At the rVV10 level, HgB₂C₈N₈ (space group P3̄m1, no. 164) (remark: without LO-TO splitting) shows an ω_max(Γ) of 2264 cm-1.

At the r2SCAN level, Y₃Mg₂In (space group P4/mmm, no. 123) shows a ρph(300 K) in the ab plane of 36.89 μΩ-cm, an e-ph resistivity at 300 K (I ∥ c) of 52.26 μΩ-cm, an EPC constant λ of 0.335 and a mean free path of electrons at 300 K of 4.487 nm.

According to PET-OMat-S (machine-learned potential), Rb₂PdSe₂ (space group Immm, no. 71) has a cell volume per atom of 30.5 Å^3/atom.

According to r2SCAN, Ti5InAl4 (space group P4/mmm) has a cell volume per atom of 16.6 Å^3/atom.

According to r2SCAN, CrRh₄ (space group I4/m, no. 87) (+1% uniaxial deformation along [100]) has an average DOS within approximately ±0.2 eV of the Fermi level of 0.960 states/eV per atom, a spin polarisation of the electronic states near the Fermi level of 23.96 %, a max. atomic spin moment ms of 2.872 μB, an E_strained − E_unstrained of 1.239 meV atom⁻¹ and a σ (uniaxial, tension positive) of 2.887 GPa.

According to HISS+SOC, Pb3S2Se (space group C2/c) (-2.4% biaxial strain in the (001) plane, other dimensions held) has a computed Eg of 0.00 eV.

According to rSCAN, Ni₂AuCd (space group P4/mmm, no. 123) has a ΔHf of 0.06 eV/atom.

At the PBEsol level, YNiB₂ (space group Amm2, no. 38) shows an incompressibility of 138 GPa.

According to PBEsol, HfCo₃B (space group Pm3̄m, no. 221) (remark: doubtful: the average over energy may be far from the value at the Fermi level itself, and can even change the other way) has an average DOS within approximately ±0.2 eV of the Fermi level of 0.299 states/eV per atom.

According to MS2, Ta₇In (space group Fm3̄m, no. 225) (remark: doubtful: the average over energy may be far from the value at the Fermi level itself, and can even change the other way) has an average DOS within approximately ±0.2 eV of the Fermi level of 1.173 states/eV per atom.

At the PBEsol level, LaYMo₂N₆ (space group Amm2, no. 38) (-1.5% (010) biaxial strain) shows a cell volume per atom of 13.8 Å^3/atom.

At the MACE-MPA-0 (machine-learned potential) level, SrCaAuBi (space group F-43m) shows a lowest ω_opt(Γ) (< 0 if imaginary) of 48.50 cm-1.

According to evGW@r²SCAN, AlSiTe₃ (space group C2/m, no. 12) (+1.5% (001) biaxial strain) has a computed Eg^dir of 2.065 eV.

According to r2SCAN, delafossite AgAlO₂ (space group R3̄m, no. 166) has a lowest ω_opt(Γ) (< 0 if imaginary) of 96.70 cm-1, a mean phonon thermal conductivity κph at a temperature of 300 K of 46.02 W/m-K, a 300 K lattice thermal conductivity (LTC) transverse to the c axis of 49.10 W/m-K, a κL along the c axis at 300 K of 39.87 W/m-K and an average κL at 300 K (isotopically pure) of 46.60 W/m-K.

According to MACE-MPA-0 (machine-learned potential), MgCu₂GeO₄ (space group I4̄, no. 82) has a ΔHf of -1.48 eV/atom.

At the LDA level, Ge₂Si₃C₃ (space group P3m1, no. 156) (+4.5% shear deformation between [112̄0] and [11̄00]) shows an average DOS within approximately ±0.2 eV of the Fermi level of 0.247 states/eV per atom, an E_strained − E_unstrained of 9.577 meV atom⁻¹ and a shearing stress (τ) of 4.981 GPa.